First-principles data

According to DFT-r2SCAN, the Σ75 (7-51)[11-2] symmetric tilt grain boundary in fcc Ir has a nearest-neighbour Ir–Ir spacing (minimum) of 2.50 angstrom.